First-principles data

crystal & symmetry & functional & result \\
\hline
La$_4$S$_2$SbSi & P2/m & r2SCAN+rVV10 & DOS at the Fermi level (SOC included) 0.30 per eV per atom \\
C$_3$H$_9$N$_3$O$_2$ & P2$_1$2$_1$2$_1$ & r2SCAN+rVV10 & average volume per atom 7.9 Å3/atom \\
Ge$_3$Ti$_5$ & P6$_3$/mcm & r2SCAN meta-GGA & elastic tensor component C$_{11}$ 273 GPa; elastic tensor component C$_{12}$ 116 GPa; elastic tensor component C$_{13}$ 51.7 GPa; elastic tensor component C$_{33}$ 274 GPa; elastic tensor component C$_{44}$ 84.7 GPa \\
IrMgNiTi & F-43m & r2SCAN meta-GGA & lightness in the CIE L*a*b* color space 74; redness (a*) 3; CIE b* -2; chroma C* 3 \\